{"formula": "Ca3Ni2Sn7", "sg": "#65", "xc": "r2SCAN", "volumetric mass density [g cm⁻³]": 6.12, "E_hull (compound itself excluded from the hull) [meV atom⁻¹]": 30, "cohesive energy per atom [eV/atom]": 3.61, "total DOS at the Fermi energy [per eV per atom]": 0.48}
{"formula": "Zn8AlO5(BO3)2(OH)3", "sg": "#5", "xc": "r2SCANh", "E_form [eV/atom]": -1.81}
{"formula": "(001) TiNbSbO6 surface", "sg": "#2", "xc": "r2SCAN", "ionization energy [eV]": 6.17}
{"formula": "ordered ScMg0.5Hg0.5", "sg": "#225", "xc": "r2SCAN", "volume [Å^3/atom]": 21.8}